{"formula": "Sn3Ge2Si7", "sg": "P3m1", "case": "+2% biaxial strain in the (11-20) plane", "xc": "r2SCAN+SOC", "remark": "doubtful: the gap is so narrow that the bands may be crossed or inverted", "computed VBM–CBM gap [eV]": 0.10}
{"formula": "C14H18Br2I2N2", "sg": "P-1, No. 2", "xc": "r²SCAN", "computed smallest valence-to-conduction band gap at the same k-point [eV]": 2.761}
{"formula": "La2Sc3Ga2N7", "sg": "I4mm", "xc": "r²SCAN", "ΔEf [eV atom⁻¹]": -1.27}
{"formula": "Na2CAs2", "sg": "I4/mmm", "xc": "WC", "wavenumber of the lowest-lying optical phonon at the Brillouin zone centre (negative if imaginary) [cm⁻¹]": 27.12}
{"formula": "Ag3AsS4", "sg": "Pmn21, No. 31", "xc": "GGA-PBEsol", "computed smallest valence-to-conduction band gap at the same k-point [eV]": 0.270}
{"formula": "ZrPt5Co2", "sg": "I4/mmm, No. 139", "case": "spin polarization neglected", "xc": "HSE", "computed VBM–CBM gap [eV]": 0.00}
{"formula": "Pb2Be2S3Se", "sg": "R3m, No. 160", "xc": "MACE-MPA-0+D3(BJ) (machine-learned potential)", "remark": "doubtful: it relaxed to a cell whose proportions differ from the given one's by over 8%", "bulk modulus [GPa]": 34}
{"formula": "MgAl2Se4", "sg": "Ima2, No. 46", "case": "ordered C2 structure", "xc": "DFT-LDA", "directionally averaged hole effective mass (harmonic mean) [m_0]": 1.013}
{"formula": "Sr3Al2Cd4", "sg": "C2/m, No. 12", "xc": "HISS", "computed VBM–CBM gap [eV]": 0.00}
{"formula": "Tl3NbP2Cl2", "sg": "Fmm2, No. 42", "xc": "MS2", "computed VBM–CBM gap [eV]": 1.02}
{"formula": "Ba2Pd2Ag", "sg": "C2/c", "xc": "PBEsol+SOC", "density of states N(E) averaged over approximately EF ± 0.2 eV [states/eV per atom]": 0.448}
{"formula": "cubic ReO3", "sg": "Pm-3m", "xc": "r²SCAN", "Debye temperature ΘD from the average sound velocity [K]": 598.3, "observed": "Debye temperature = 576.1 K (cubic, single crystal, 293 K, from elastic constants, from Hill average of single-crystal elastic constants, resonance)"}
{"formula": "TeAsCl", "sg": "C2/m", "xc": "rev-vdW-DF2", "ΔEf [eV atom⁻¹]": -0.37}
{"formula": "SnPd4In", "sg": "Cmmm", "xc": "GGA-PBEsol", "density of states N(E) averaged over approximately EF ± 0.2 eV [states/eV per atom]": 0.398}
{"formula": "Mg2ZnAl", "sg": "Amm2", "xc": "r²SCAN", "ΔEf [eV atom⁻¹]": -0.03}
{"formula": "Mn4GaTl", "sg": "Cmmm, No. 65", "xc": "GGA-PBEsol", "density of states N(E) averaged over approximately EF ± 0.2 eV [states/eV per atom]": 1.041}